DFT results

Crystal & Space group & System & Functional & Result \\
\hline
Mg$_8$Hg$_8$Si$_{16}$BiAs$_{31}$ & P1 & - & r2SCANh & theoretical band gap with spin-orbit coupling 1.35 eV; density 5.22 g/cm³; energy above competing phases 27 meV/atom \\
Sc$_{17}$Ir$_6$SbO$_{36}$ & P1 & - & r2SCANh & theoretical band gap with spin-orbit coupling 3.10 eV; density 6.15 g/cm³; energy above competing phases 91 meV/atom \\
CaCd$_{15}$Zn$_8$Se$_{16}$S$_8$ & P1 & - & HSEsol & theoretical band gap with spin-orbit coupling 1.94 eV; density 5.23 g/cm³; energy above competing phases 38 meV/atom \\
AgCu$_3$Rh$_4$(SO$_4$)$_8$ & C2/m & - & HSE06 hybrid DFT & theoretical band gap with spin-orbit coupling 1.99 eV; density 3.87 g/cm³; energy above competing phases 36 meV/atom \\
Ba24Bi15TaO64 & R3m & - & HSE06 hybrid DFT & theoretical band gap with spin-orbit coupling 3.02 eV \\
Bi25VO40 & C2 & - & HSE06 hybrid DFT & theoretical band gap with spin-orbit coupling 2.67 eV \\
PbBe$_{15}$Te$_8$S$_8$ & C2 & - & r2SCANh & theoretical band gap with spin-orbit coupling 1.87 eV; density 4.41 g/cm³; energy above competing phases 154 meV/atom \\
Ca$_{16}$HfGe$_{15}$O$_{48}$ & P-1 & - & r2SCANh & theoretical band gap with spin-orbit coupling 4.01 eV; density 5.34 g/cm³; energy above competing phases 64 meV/atom \\
Zn16Ga8PO16N7 & Pm & - & B3LYP & theoretical band gap with spin-orbit coupling 2.38 eV; density 5.53 g/cm³; energy above competing phases 44 meV/atom \\
Ag$_8$Cd$_{15}$Al$_8$SnS$_{32}$ & I-4 & - & r2SCANh & theoretical band gap with spin-orbit coupling 1.61 eV; density 4.33 g/cm³; energy above competing phases 17 meV/atom \\
Ba$_{24}$Sc$_{23}$GaO$_{60}$ & Pm & - & HSE06 hybrid DFT & theoretical band gap with spin-orbit coupling 4.19 eV \\
Ba$_4$HfO$_6$ & R-3c & temperature: 300, carriers: electrons, doping: 19 & r2SCAN's bands with HSE06's correction to the gap (with spin-orbit coupling) & theoretical band gap with spin-orbit coupling 4.51 eV \\